Au2Al (110) surface (space group Fm-3m), slab thickness = 12.7 Å by r²SCAN+SOC (remark: doubtful) -> electronic DOS in a window of about ±0.2 eV centered on the Fermi energy 0.382 states/eV per atom
BaPtAl2 (001) surface (space group Cmcm), slab thickness = 14.6 Å by r2SCAN -> electronic DOS in a window of about ±0.2 eV centered on the Fermi energy 0.560 states/eV per atom
perovskite RbCuF3 (space group I4/mcm) by HSE06 -> electronic DOS in a window of about ±0.2 eV centered on the Fermi energy 0.162 states/eV per atom
Mg2PdAu6 (space group C2/m) by LDA -> electronic DOS in a window of about ±0.2 eV centered on the Fermi energy 0.286 states/eV per atom
Ir8Co (100) surface (space group I4/mmm), slab thickness = 8.0 Å by r²SCAN+rVV10 -> electronic DOS in a window of about ±0.2 eV centered on the Fermi energy 1.101 states/eV per atom, near-EF spin polarization -3.28 %, maximum site-projected spin moment 1.968 μ_B
ZrCl (space group P-3m1) by HSE03 -> electronic DOS in a window of about ±0.2 eV centered on the Fermi energy 0.510 states/eV per atom, mean magnitude of the group velocity on the Fermi surface 2.671 10⁵ m/s
Ti3C2N (space group Immm) by PBEsol -> electronic DOS in a window of about ±0.2 eV centered on the Fermi energy 0.260 states/eV per atom, polycrystalline shear modulus in the Voigt-Reuss-Hill approximation 213.1 GPa, E_Hill 510.1 GPa, Poisson's ratio (Hill) 0.197, longitudinal wave velocity of the polycrystalline aggregate 10.43 km/s, vt (polycrystal) 6.406 km/s
Zr4CrZn3 (space group P4/mmm), (110) surface, 4.6 Å film by HSE06 -> electronic DOS in a window of about ±0.2 eV centered on the Fermi energy 0.572 states/eV per atom, near-EF spin polarization -8.80 %, maximum site-projected spin moment 3.119 μ_B
Ru3Co2Ni (11-20) surface (space group P3m1), slab thickness = 6.6 Å by PBEsol -> electronic DOS in a window of about ±0.2 eV centered on the Fermi energy 1.325 states/eV per atom, near-EF spin polarization -33.29 %, maximum site-projected spin moment 1.919 μ_B
Hf6AgSb2 (10-10) surface (space group P-62m), slab thickness = 20.0 Å by HSE12s -> electronic DOS in a window of about ±0.2 eV centered on the Fermi energy 0.621 states/eV per atom
CaAu2In (10-10) surface (space group P6_3/mmc), slab thickness = 8.1 Å by PBEsol (remark: doubtful) -> electronic DOS in a window of about ±0.2 eV centered on the Fermi energy 0.522 states/eV per atom
BaMo3Se3 (0001) surface (space group P6_3/m), slab thickness = 11.2 Å by vdW-DF3-opt1 -> electronic DOS in a window of about ±0.2 eV centered on the Fermi energy 0.647 states/eV per atom
NiAu2In, slab model of the (100) surface, approximately 8 Å in thickness, {110}-oriented in the parent tetragonal frame, tin in place of the outermost indium by PBEsol (remark: doubtful) -> electronic DOS in a window of about ±0.2 eV centered on the Fermi energy 0.488 states/eV per atom
HfZrCoAs (space group P2_1/m) by rev-vdW-DF2 -> electronic DOS in a window of about ±0.2 eV centered on the Fermi energy 0.754 states/eV per atom
Au5Cu4, slab model of the (001) surface, approximately 7 Å thick, with Li on the outermost Au sites by HSE06 (remark: doubtful) -> electronic DOS in a window of about ±0.2 eV centered on the Fermi energy 0.236 states/eV per atom
Nb5IrRh4 (space group P4/mmm), (110) surface, 4.0 Å film by HSE06 (remark: doubtful) -> electronic DOS in a window of about ±0.2 eV centered on the Fermi energy 0.767 states/eV per atom
Sc4PdIn3 (space group P4/mmm) by HSE06 -> electronic DOS in a window of about ±0.2 eV centered on the Fermi energy 0.481 states/eV per atom
MgAg2Cu (100) surface (space group I-4m2), slab thickness = 7.9 Å by r²SCAN+rVV10 -> electronic DOS in a window of about ±0.2 eV centered on the Fermi energy 0.292 states/eV per atom
Y8Ag2Ga, slab model of the (100) surface, about 8 Å thick, orientation given in the ordered crystal's axes, with cadmium in place of the outermost silver by r2SCAN -> electronic DOS in a window of about ±0.2 eV centered on the Fermi energy 1.235 states/eV per atom
VCr (010) surface (space group Cmmm), slab thickness = 4.1 Å by LDA -> electronic DOS in a window of about ±0.2 eV centered on the Fermi energy 1.620 states/eV per atom
LiO3 (010) surface (space group Imm2), slab thickness = 9.9 Å by r2SCAN -> electronic DOS in a window of about ±0.2 eV centered on the Fermi energy 0.192 states/eV per atom
PtPd3Ni4 (100) surface (space group I4/mmm), slab thickness = 5.7 Å by PBEsol -> electronic DOS in a window of about ±0.2 eV centered on the Fermi energy 1.676 states/eV per atom, near-EF spin polarization -62.51 %, maximum site-projected spin moment 0.878 μ_B
Co2Pt, slab model of the (110) surface, ~7 Å slab cut parallel to the {100} planes of the cubic parent structure by LDA (VWN) -> electronic DOS in a window of about ±0.2 eV centered on the Fermi energy 1.187 states/eV per atom, near-EF spin polarization -59.44 %, maximum site-projected spin moment 1.871 μ_B
RuCo2PtAl4 (11-20) surface (space group R-3m), slab thickness = 6.2 Å by PBEsol -> electronic DOS in a window of about ±0.2 eV centered on the Fermi energy 0.696 states/eV per atom